## wurtzite GaN (P63mc), Zn on Ga's site next to a vacancy of Ga, net spin 0 μB at charge 0 and 1 μB at charge -1, in a metastable form at charge -1
r²SCAN results
remark: the same atoms are lower as another defect; this method missed its lab check
E(-/0) - E_VBM: 1.42 eV
E_CBM - E(-/0): 0.94 eV

## 4H-SiC, vacancy–Sc defect pair (v_Si–Sc_Si), on the hexagonal site of Si and the quasi-cubic site of Si, net spin 3 μB at charge -2 and 2 μB at charge -3
HSE06 results
remark: the same atoms are lower as another defect; the spin is unsure; the pair isn't bound at some charges; such values missed their lab check
PL FWHM (0 K, hole capture, initial charge -3): 0.31 eV

## Sc,P-codoped polar orthorhombic Hf0.5Zr0.5O2 (Pca2₁) with 9.38% Sc and 9.38% P on the cation sites, stress-free, one quasi-random Hf13Zr13Sc3P3O64 cell, uniform polarization reversal with oxygen crossing the cation planes, through Pbcm
HSE06 on r2SCAN+rVV10 geometries results
remark: not checked against measurements
transition-state energy for polarization switching, relative to the initial polar state: 163.0 meV per formula unit

## 3C-GaP, Zn–Si defect pair (Zn_Ga–Si_Ga), in its lowest form at each charge
DD-r2SCAN results
remark: not checked against measurements
relaxation volume ΔV_rel of the 0 charge state: -4.5 Å3
(dE_f/dε_∥)_min over orientations, (001) biaxial strain, tension positive, q = 0: 26 meV/%
upper bound over defect orientations of the formation energy change per unit tensile biaxial strain in the (001) plane, defect charge 0: 31 meV/%
rate of change of the formation energy with uniaxial-stress tensile strain along [110], q = 0, lowest value over orientations: 12 meV/%
rate of change of the formation energy with uniaxial-stress tensile strain along [110], q = 0, highest value over orientations: 15 meV/%

## N2O* → NO* + N* on Mo(110) already carrying 10.7 × 10¹⁴ O adatoms/cm², 1.12 nm² cell
rev-vdW-DF2 results
remark: this method missed its lab check on clean surfaces' barriers; the layer rearranges into a higher form than its reference, and a lower one may exist; an adsorbed state may be short-lived; it may split as it lands; the layer has a lower arrangement that the search missed; the barrier may be far too high, as the path may not begin at the reactant's lowest pose; the barrier may be far too high, as the top wasn't joined to the reactant; no saddle, as the path falls straight to the products
maximum energy along the proposed reaction path, relative to the adsorbed reactant: 0.65 eV

## monoclinic (P21/c) ZrO2 with N on 1.56% of the anion sites and H on 1.56% of the anion sites, stress-free, Zr32O62NH cell
HSE06 on r2SCAN+rVV10 geometries results
remark: not checked against measurements
energy of the highest filled state with respect to the polar Pca2_1 phase's, with the anions as the alignment reference: -0.11 eV
conduction band minimum relative to that of the polar Pca21 phase (aligned at the anions): -0.16 eV

## CH3CH(a) → CH3(a) + CH(a), HfN(100), Hf/N termination
rev-vdW-DF2 results
remark: this method missed its lab check
forward barrier E_a,fwd, referenced to the adsorbed reactant: 1.71 eV

## C (Fd-3m), Cd on C's site, charge -1, spin 1/2, about C3v symmetry, nucleus: C with 4 C at 1.54 to 1.57 Å, 4.7 Å from the atom with the most spin, mean of 3 alike
PBEsol on HSE06 geometries results
remark: a mean over unlike nuclei or directions
isotropic ¹³C hyperfine coupling constant: 4.24 MHz
dipolar ¹³C hyperfine coupling constant T (A∥ = a_iso + 2T): 0.36 MHz
net unpaired spin inside the atomic Voronoi polyhedron: 0.005 electrons

## amorphous SiO2 with 1.4 × 10¹⁴ free OH groups/cm², etch step (*O)2SiF2 + HF(g) + H2O(g) → (*O)SiF3 + *OH + H2O(g) (HF breaking the Si-O back bond, with H2O as the proton's relay; once the site has reacted with 1 HF), at the Si that starts bonded to F at 1.58, F at 1.58, O at 1.59 and O at 1.61 Å, whose 1.61 Å bond breaks, 1.45 nm² cell
HSE06-D3(BJ)//r2SCAN+rVV10 results
remark: r2SCAN+rVV10 missed its lab check on barriers; one patch of a glass that a learned potential made; one site of one small amorphous model; the surface is metastable, as it has a lower form
activation energy from the adsorbed state: 1.17 eV
TS energy relative to isolated reactants: -0.04 eV
reverse barrier from the adsorbed products: 1.32 eV

## HNMe2 adsorbed on hydroxylated tetragonal SrTiO3(001), SrO-ended, with 3.3 OH that bridge two Sr and 3.3 lattice OH per nm², coverage 0.83 per nm², intact
r2SCAN+rVV10 results
remark: the real surface's reconstruction is left out; the surface is metastable, as it has a lower form
Bader charge on the adsorbate (net, positive for electron loss): -0.02 e
change in vacuum level on adsorption: -0.17 eV

## the gas-phase abstraction Cu(iPr-amd) + NH2 → Cu(CH3CH(CH2)NC(CH3)NCH(CH3)CH3) + NH3, iPr-amd: N,N'-diisopropylacetamidinate
ωB97X-D3(BJ) results
Hirshfeld stockholder charge on the first product's copper atom: 0.43 e
interatomic distance R(N-H) of the newly created bond in the second product: 1.01 angstrom
Mayer bond order of the second product's new nitrogen–hydrogen bond: 1.00
Hirshfeld charge on N in the second product: -0.33 e

## InGaZnO4 (P2/m), N–Li defect pair (N_O–Li_Zn), with its cations ordered, on the O site with 2 Ga + 2 Zn neighbours at a mean 2.03 Å, net spin 1 μB at charge +3 and 2 μB at charge +2, in a metastable form at charge +3
HISS results
remark: it has rearranged away from the named sites; one charge is never the lowest (negative U); such values missed their lab check
effective phonon energy ħΩ in charge state +3, along the +3/+2 configuration coordinate: 33 meV
reorganisation energy λ for q = +2, starting at the q = +3 equilibrium geometry: 1.71 eV
Huang–Rhys factor on the q = +2 potential energy surface, starting from the q = +3 structure: 44
effective phonon energy ħΩ in charge state +2, along the +3/+2 configuration coordinate: 36 meV
FWHM at 0 K of the luminescence from electron capture by a centre of charge +3: 0.61 eV

## amorphous In-Zn oxide (In:Zn = 1:1), Zn atom (bonded to 4 O; 3.05 Å from the defect) (the lower in coupling of 2 such) at interstitial H (charge +1; as a hydroxyl; nearest metals In at 2.6 Å, In at 2.7 Å, In at 2.8 Å, Zn at 3.0 Å and In at 3.1 Å)
LAK on r2SCAN geometries results
remark: such values missed their lab check; a learned potential made the glass
QCC C_Q for Zn-67: -28.5 MHz

## CuCl (110), reaction CuH* → Cu vacancy + CuH(g) at a top Cu atom (originally bonded to 3 Cl), 1.60 nm² cell
r2SCAN+rVV10 results
remark: not checked against measurements; the whole slab distorted, so it may not be the real surface
energy to desorb the etch product: 3.57 eV

## reaction Co(tmeda)Cl2* → Co(CH3N(CH2)CH2CH2N(CH3)CH3)Cl2* + H* on Co/Si-terminated CoSi(100) precovered with 14.1 Si per nm², 1.56 nm² cell, tmeda: tetramethylethylenediamine
harmonic transition-state theory on rev-vdW-DF2 results
remark: this method missed its lab check on clean surfaces' barriers; the surface itself rearranges; an adsorbed state may be short-lived; may be too fast, as any rise to the separated fragments isn't counted
log10(k_f/s⁻¹) at 200 °C: -2.7
log10(k_f/s⁻¹) at 300 °C: 0.3
log10(k_f/s⁻¹) at 400 °C: 2.4

## the aqueous equilibrium [Cd(C2H8N2)(H2O)4]²⁺ ⇌ [Cd(C2H8N2)(OH)(H2O)2]⁺ + H2O + H⁺, ligand, in any protonation state: ethylenediamine
ωB97M-V/SMD//B3LYP-D4 with no outer waters and a literature proton hydration energy results
remark: this method missed its lab check; the method's mean absolute error on like measurements is 4.1 log units
acidity constant pK_a at 25 °C: 9.2
standard-state reaction Gibbs free energy (25 °C): 52.6 kJ mol⁻¹